First-principles data

With r2SCAN+rVV10, we obtain for Sr2CdSbP (space group Cmc2_1) a formation energy of -1.06 eV per atom.
Calculations on Li4Cd (space group C2/m) with DFT (r2SCAN) yield a resistivity times mean free path along worst axis of 11.2 ×10⁻¹⁶ Ω m².
With DFT (r2SCAN), we obtain for CaYPd4 (space group F-43m) a calculated band gap of 0.00 eV.
Calculations on YPd4In3 (space group P4/mmm) with DFT (r2SCAN) yield a resistivity times mean free path along worst axis of 11.1 ×10⁻¹⁶ Ω m².